First-principles data

Task: estimate the r2SCAN+rVV10 with HSE06 band edges result for monolayer SnS$_2$ stacked on monolayer MoSi$_2$N$_4$.
Answer: conduction band offset E$_c$(SnS$_2$) − E$_c$(MoSi$_2$N$_4$) -1.34 eV

Task: estimate the r2SCAN+rVV10 with HSE06 band edges result for monolayer MoTeS stacked on monolayer MoS$_2$.
Answer: conduction band offset E$_c$(MoTeS) − E$_c$(MoS$_2$) -0.570 eV

Q: What does r2SCAN+rVV10 with HSE06 band edges give for monolayer HfSe$_2$ stacked on monolayer MoSeTe (remark: unreliable, as it has next to no gap)?
A: The conduction band offset E$_c$(HfSe$_2$) − E$_c$(MoSeTe) is -1.26 eV.

Q: What does r2SCAN+rVV10 with HSE06 band edges give for PdS2 on MoSTe?
A: The conduction band offset E$_c$(PdS$_2$) − E$_c$(MoSTe) is -0.677 eV.

Task: estimate the r2SCAN+rVV10 with HSE06 band edges result for Mo0.25W0.75Te2 on WSeS.
Answer: conduction band offset E$_c$(Mo$_{0.25}$W$_{0.75}$Te$_2$) − E$_c$(WSeS) 0.338 eV

Q: What does r2SCAN+rVV10 with HSE06 band edges give for monolayer ZrSSe stacked on monolayer PtS$_2$?
A: The conduction band offset E$_c$(ZrSSe) − E$_c$(PtS$_2$) is -0.669 eV.

Task: estimate the r2SCAN+rVV10 with HSE06 band edges result for monolayer SnS$_2$ stacked on monolayer WSi$_2$N$_4$.
Answer: conduction band offset E$_c$(SnS$_2$) − E$_c$(WSi$_2$N$_4$) -1.97 eV

Q: What does r2SCAN+rVV10 with HSE06 band edges give for monolayer PtSTe stacked on monolayer MoTe$_2$?
A: The conduction band offset E$_c$(PtSTe) − E$_c$(MoTe$_2$) is -0.0483 eV.

Q: What does r2SCAN+rVV10 with HSE06 band edges give for PbFI on SnS2?
A: The conduction band offset E$_c$(PbFI) − E$_c$(SnS$_2$) is 0.797 eV.

Q: What does r2SCAN+rVV10 with HSE06 band edges give for monolayer ZnPS$_3$ stacked on monolayer MoO$_3$ (remark: unreliable, as it has next to no gap)?
A: The conduction band offset E$_c$(ZnPS$_3$) − E$_c$(MoO$_3$) is 2.88 eV.

Task: estimate the r2SCAN+rVV10 with HSE06 band edges result for monolayer In2Se3-oct stacked on monolayer SiH (remark: unreliable, as it has next to no gap).
Answer: conduction band offset E$_c$(In$_2$Se$_3$-oct) − E$_c$(SiH) -2.58 eV

Task: estimate the r2SCAN+rVV10 with HSE06 band edges result for monolayer WTe$_2$ stacked on monolayer HfSe$_2$ (remark: unreliable, as it has next to no gap).
Answer: conduction band offset E$_c$(WTe$_2$) − E$_c$(HfSe$_2$) 1.07 eV

Q: What does r2SCAN+rVV10 with HSE06 band edges give for HfSSe on MoSeTe (remark: unreliable, as it has next to no gap)?
A: The conduction band offset E$_c$(HfSSe) − E$_c$(MoSeTe) is -1.28 eV.

Q: What does r2SCAN+rVV10 with HSE06 band edges give for monolayer ZrS$_2$ stacked on monolayer PtTeS?
A: The conduction band offset E$_c$(ZrS$_2$) − E$_c$(PtTeS) is 0.254 eV.

Q: What does r2SCAN+rVV10 with HSE06 band edges give for PbI2 on BiOI?
A: The conduction band offset E$_c$(PbI$_2$) − E$_c$(BiOI) is 0.503 eV.

Task: estimate the r2SCAN+rVV10 with HSE06 band edges result for monolayer PtSeTe stacked on monolayer WSe$_2$.
Answer: conduction band offset E$_c$(PtSeTe) − E$_c$(WSe$_2$) -0.197 eV

Task: estimate the r2SCAN+rVV10 with HSE06 band edges result for monolayer SnSe$_2$ stacked on monolayer CdPSe$_3$.
Answer: conduction band offset E$_c$(SnSe$_2$) − E$_c$(CdPSe$_3$) -1.18 eV

Q: What does r2SCAN+rVV10 with HSE06 band edges give for PtTeS on MoSeS?
A: The conduction band offset E$_c$(PtTeS) − E$_c$(MoSeS) is -0.838 eV.

Task: estimate the r2SCAN+rVV10 with HSE06 band edges result for monolayer MoTeSe stacked on monolayer ZrS$_2$.
Answer: conduction band offset E$_c$(MoTeSe) − E$_c$(ZrS$_2$) 0.748 eV

Task: estimate the r2SCAN+rVV10 with HSE06 band edges result for monolayer SnSe$_2$ stacked on monolayer GaS.
Answer: conduction band offset E$_c$(SnSe$_2$) − E$_c$(GaS) -1.53 eV

Q: What does r2SCAN+rVV10 with HSE06 band edges give for monolayer MgAl$_2$S$_4$ stacked on monolayer SnSe$_2$?
A: The conduction band offset E$_c$(MgAl$_2$S$_4$) − E$_c$(SnSe$_2$) is 2.13 eV.

Q: What does r2SCAN+rVV10 with HSE06 band edges give for monolayer HfS$_2$ stacked on monolayer PtO$_2$?
A: The conduction band offset E$_c$(HfS$_2$) − E$_c$(PtO$_2$) is -0.107 eV.

Q: What does r2SCAN+rVV10 with HSE06 band edges give for monolayer In2Se3-oct stacked on monolayer PdS$_2$?
A: The conduction band offset E$_c$(In$_2$Se$_3$-oct) − E$_c$(PdS$_2$) is -1.33 eV.

Task: estimate the r2SCAN+rVV10 with HSE06 band edges result for monolayer WSeS stacked on monolayer MoS$_2$.
Answer: conduction band offset E$_c$(WSeS) − E$_c$(MoS$_2$) 0.158 eV